| Formula | Case | Method | Remark | Computed change in the band gap on doping (between the host-like band edges) [eV] |
|---|---|---|---|---|
| heavily bismuth-doped InAs (F-43m, 1.1×10²¹ dopant atoms/cm³ on 6.25% of the arsenic sites) | periodic array of neutral dopants, at the undoped r2SCAN+rVV10 lattice, no spin-orbit coupling | TASK on r²SCAN geometries | the same calculation in HSE06 missed its lab check | -0.094 |
| InGaZnO4 (R3m) with Sn on 6.25% of the Zn sites (7.7×10²⁰ cm⁻³) | crystal with Ga and Zn in separate layers, periodic array of neutral dopants, at the undoped r2SCAN lattice, no spin-orbit coupling | TASK on r²SCAN geometries | not checked against measurements; its carriers just fill a band of the ordered array, and might be free in a random alloy | -0.174 |
| heavily doped Ge (Fd-3m) with As substituting for 1.85% of the host atoms (8.1×10²⁰ cm⁻³) | periodic array of neutral dopants, at the undoped r2SCAN lattice, no spin-orbit coupling, conduction band edge taken at L | TASK on r²SCAN geometries | the same calculation in HSE06 missed its lab check; the band edge that is followed isn't the host's outermost in this method | -0.067 |
| SiGe (F-43m) with Sb on 1.56% of the Si sites (3.7×10²⁰ cm⁻³) | ordered alloy, periodic array of neutral dopants, at the undoped r2SCAN lattice, no spin-orbit coupling | HSE06 on r²SCAN geometries | this method missed its lab check | -0.023 |
| ZnO (P63mc) with H on 2.08% of the O sites (8.8×10²⁰ cm⁻³) | periodic array of neutral dopants, at the undoped r2SCAN lattice, site symmetry 3m, no spin-orbit coupling | TASK on r²SCAN geometries | the same calculation in HSE06 missed its lab check; another form is close in energy, and other methods may prefer it | 0.122 |
| 1.3×10²¹ cm⁻³ Sb-doped SiC (polytype 4H, P63mc, Si-site dopant fraction 2.78%) | periodic array of neutral dopants, site beside 4 C (quasi-cubic), at the undoped r2SCAN lattice, site symmetry 3m, no spin-orbit coupling | r²SCAN | the same calculation in HSE06 missed its lab check; another form is close in energy, and other methods may prefer it | -0.055 |
| β-Ga2O3 (C2/m) with Zr on 4.17% of the Ga sites (1.6×10²¹ cm⁻³) | periodic array of neutral dopants, site beside 6 O, at the undoped r2SCAN lattice, site symmetry m, no spin-orbit coupling | HSE06 on r²SCAN geometries | this method missed its lab check | -0.023 |
| InGaZnO4 (R3m) with Nb on 25% of the Ga sites (3.1×10²¹ cm⁻³) | crystal with Ga and Zn in separate layers, periodic array of neutral dopants, at the undoped r2SCAN lattice, site symmetry m, no spin-orbit coupling | r²SCAN | the same calculation in HSE06 missed its lab check; another form is close in energy, and other methods may prefer it; dopant states pin the Fermi level, so the carrier count is an estimate | 0.193 |
| Ta-substituted InGaZnO4 (R3m, 11.1% of the In sublattice, 1.4×10²¹ cm⁻³) | crystal with Ga and Zn in separate layers, periodic array of neutral dopants, at the undoped r2SCAN lattice, no spin-orbit coupling | HSE06 on r²SCAN geometries | this method missed its lab check | -0.238 |
| heavily doped Si (Fd-3m) with B substituting for 1.56% of the host atoms (7.7×10²⁰ cm⁻³) | periodic array of neutral dopants, at the undoped r2SCAN lattice, no spin-orbit coupling | TASK on r²SCAN geometries | the same calculation in HSE06 missed its lab check | -0.017 |
| heavily tin-doped SiGe (F-43m, 1.5×10²¹ dopant atoms/cm³ on 6.25% of the germanium sites) | ordered alloy, periodic array of neutral dopants, at the undoped r2SCAN lattice, no spin-orbit coupling | r²SCAN | the same calculation in HSE06 missed its lab check | -0.040 |
| Ce-substituted InGaZnO4 (R3m, 25% of the In sublattice, 3.1×10²¹ cm⁻³) | crystal with Ga and Zn in separate layers, periodic array of neutral dopants, at the undoped r2SCAN lattice, no spin-orbit coupling | HSE06 on r²SCAN geometries | this method missed its lab check; other states lie between the host-like edges | 0.362 |
| 1.0×10²¹ cm⁻³ Sn-doped SiC (polytype 4H, P63mc, Si-site dopant fraction 2.08%) | periodic array of neutral dopants, site beside 4 C (hexagonal), at the undoped r2SCAN lattice, site symmetry 3m, no spin-orbit coupling | HSE06 on r²SCAN geometries | this method missed its lab check; another form is close in energy, and other methods may prefer it | 0.010 |
| InAs (F-43m) with Be on 6.25% of the In sites (1.1×10²¹ cm⁻³) | periodic array of neutral dopants, at the undoped r2SCAN+rVV10 lattice, no spin-orbit coupling | LAK on r²SCAN geometries | the same calculation in HSE06 missed its lab check | 0.030 |
| heavily phosphorus-doped 4H-SiC (P6_3mc) with 1.56% carbon-site substitution (7.6×10²⁰ cm⁻³) | periodic array of neutral dopants, site beside 4 Si (hexagonal), at the undoped r2SCAN lattice, site symmetry 3m, no spin-orbit coupling | HSE06 on r²SCAN geometries | this method missed its lab check; another form is close in energy, and other methods may prefer it | -0.097 |
| 7.6×10²⁰ cm⁻³ As-doped SiC (polytype 3C, F-43m, C-site dopant fraction 1.56%) | periodic array of neutral dopants, at the undoped r2SCAN lattice, no spin-orbit coupling | LAK on r²SCAN geometries | the same calculation in HSE06 missed its lab check | -0.118 |
| heavily doped Si (Fd-3m) with Ge substituting for 1.85% of the host atoms (9.2×10²⁰ cm⁻³) | periodic array of neutral dopants, at the undoped r2SCAN lattice, no spin-orbit coupling | r²SCAN | the same calculation in HSE06 missed its lab check | -0.006 |
| heavily tellurium-doped GaAs (F-43m, 1.4×10²¹ dopant atoms/cm³ on 6.25% of the arsenic sites) | periodic array of neutral dopants, at the undoped r2SCAN lattice, no spin-orbit coupling | LAK on r²SCAN geometries | the same calculation in HSE06 missed its lab check | 0.048 |
| S-substituted InGaZnO4 (R3m, 6.25% of the O sublattice, 3.1×10²¹ cm⁻³) | crystal with Ga and Zn in separate layers, periodic array of neutral dopants, site beside 1 Ga and 3 Zn, at the undoped r2SCAN lattice, site symmetry 3m, no spin-orbit coupling | HSE06 on r²SCAN geometries | this method missed its lab check; another form is close in energy, and other methods may prefer it | -0.450 |
| Hf-substituted InGaZnO4 (R3m, 11.1% of the Zn sublattice, 1.4×10²¹ cm⁻³) | crystal with Ga and Zn in separate layers, periodic array of neutral dopants, at the undoped r2SCAN lattice, no spin-orbit coupling | TASK on r²SCAN geometries | the same calculation in HSE06 missed its lab check | 0.066 |
| P6₃mc phase of GaN with 1.39% of its gallium atoms replaced by germanium (6.1×10²⁰ cm⁻³) | periodic array of neutral dopants, at the undoped r2SCAN lattice, no spin-orbit coupling | LAK on r²SCAN geometries | the same calculation in HSE06 missed its lab check | -0.034 |
| C2/m β-Ga2O3 with 8.33% Ta-for-Ga substitution (3.2×10²¹ dopants per cm³) | periodic array of neutral dopants, site beside 6 O, at the undoped r2SCAN lattice, no spin-orbit coupling | LAK on r²SCAN geometries | the same calculation in HSE06 missed its lab check; dopant states pin the Fermi level, so the carrier count is an estimate | 0.192 |
| bulk SiGe (F-43m) in which 3.7% of the silicon sites are occupied by bismuth (impurity density 8.7×10²⁰ cm⁻³) | ordered alloy, periodic array of neutral dopants, at the undoped r2SCAN lattice, no spin-orbit coupling | HSE06 on r²SCAN geometries | this method missed its lab check | -0.080 |
| GaN (space group P63mc) doped with 1.2×10²¹ cm⁻³ Zn (2.78% of the Ga sublattice) | periodic array of neutral dopants, at the undoped r2SCAN lattice, no spin-orbit coupling | r²SCAN | the same calculation in HSE06 missed its lab check | -0.082 |
| bulk SiGe (F-43m) in which 0.926% of the silicon sites are occupied by indium (impurity density 2.2×10²⁰ cm⁻³) | ordered alloy, periodic array of neutral dopants, at the undoped r2SCAN lattice, no spin-orbit coupling | LAK on r²SCAN geometries | the same calculation in HSE06 missed its lab check | -0.061 |
| heavily silicon-doped InP (F-43m, 1.2×10²¹ dopant atoms/cm³ on 6.25% of the phosphorus sites) | periodic array of neutral dopants, at the undoped r2SCAN+rVV10 lattice, no spin-orbit coupling | HSE06 on r²SCAN geometries | this method missed its lab check | -0.091 |
| Si3Ge (P-4m2) doped with aluminum to 1.9×10²⁰ cm⁻³ (1.56% of the germanium sites) | ordered alloy, periodic array of neutral dopants, at the undoped r2SCAN lattice, no spin-orbit coupling | TASK on r²SCAN geometries | the same calculation in HSE06 missed its lab check | -0.024 |
| Si3Ge (P-4m2) doped with aluminum to 2.5×10²⁰ cm⁻³ (0.694% of the silicon sites) | ordered alloy, periodic array of neutral dopants, site beside 2 Si and 2 Ge, at the undoped r2SCAN lattice, site symmetry mm2, no spin-orbit coupling | r²SCAN | the same calculation in HSE06 missed its lab check; another form is close in energy, and other methods may prefer it | -0.037 |
| ZnO (space group P63mc) doped with 1.2×10²¹ cm⁻³ Ti (2.78% of the Zn sublattice) | periodic array of neutral dopants, at the undoped r2SCAN lattice, no spin-orbit coupling | LAK on r²SCAN geometries | the same calculation in HSE06 missed its lab check | -0.007 |
| C2/m β-Ga2O3 with 8.33% Hf-for-Ga substitution (3.2×10²¹ dopants per cm³) | periodic array of neutral dopants, site beside 6 O, at the undoped r2SCAN lattice, no spin-orbit coupling | r²SCAN | the same calculation in HSE06 missed its lab check | 0.233 |
| InGaZnO4 (R3m) with Ge on 6.25% of the Ga sites (7.7×10²⁰ cm⁻³) | crystal with Ga and Zn in separate layers, periodic array of neutral dopants, at the undoped r2SCAN lattice, no spin-orbit coupling | TASK on r²SCAN geometries | the same calculation in HSE06 missed its lab check | -0.086 |
| GaAs (F-43m) with S on 3.12% of the As sites (6.9×10²⁰ cm⁻³) | periodic array of neutral dopants, at the undoped r2SCAN lattice, no spin-orbit coupling | r²SCAN | the same calculation in HSE06 missed its lab check | -0.078 |